Calculated properties

DFT (r2SCAN) predicts that AgPS3 (C2/m) has an energy spacing of the two uppermost valence bands of 0.07 eV.